DFT results

compound	space group	case	theory	remark	result
Mg	P6_3/mmc	cleavage fracture on (11-20) planes, with a stepped cut in a cell of 5.14 × 10.99 Å	r2SCAN meta-GGA	not checked against measurements	Griffith work of fracture after relaxation (both fracture surfaces together, lowest-energy structure identified by r2SCAN) 1.623 J/m²
SiC	P6_3mc	cleavage fracture on (10-10) planes, 6H polytype, a cut that shares one atomic plane's atoms between the two sides, with Si and C outermost on both sides	PBEsol on rescaled r2SCAN geometries	not checked against measurements; may be of another magnetic state; may depend on the slab's thickness	Griffith work of fracture after relaxation in a 1×1 in-plane cell (both fracture surfaces together) 6.83 J/m²